Calculated properties

We ran vdW-DF-cx on Al$_{4}$Au$_{3}$AgS$_{2}$Te$_{6}$ (P1) and found that its electron effective mass is 0.31 m₀.